Calculated properties

Mo adatom on free-standing 1L 1H-MoTe$_{2}$ with one top-face Te atom exchanged for O, at its deepest site by r2SCAN+rVV10 -> minimum Mo–Te separation 2.68 Å